According to r2SCAN, the (100) face of HgMgTe$_2$ [Pmn2$_1$] (11.5 Å film) has a surface energy of 0.3 J/m2.
At the PBEsol level, NbCo4Pt [F-43m] shows a density of states within about 0.4 eV of the Fermi level of 1.387 states/eV per atom, a spin polarisation near the Fermi level of -54.98 % and a largest spin moment on one atom of 1.225 μB.
According to TASK, Cu substituting for Fe (site 2 of 2) in MnFe4Ni15 [P4/mmm] (25% Cu) has a density of states within about 0.4 eV of the Fermi level of 0.660 states/eV per atom, a spin polarisation near the Fermi level of -58.71 %, a net spin moment of the cell of 23.04 μB and a largest spin moment on one atom of 3.817 μB.
At the r2SCAN+D3(BJ)-ATM+SOC level, CaLa$_3$Pt$_8$ [R3m] shows a density of states within about 0.4 eV of the Fermi level of 0.513 states/eV per atom.